First-principles data

compound; space group; theory; density of states within about 0.4 eV of the Fermi level [states/eV per atom]
TaW3NiSi7; Pmm2; r2SCAN meta-GGA; 0.472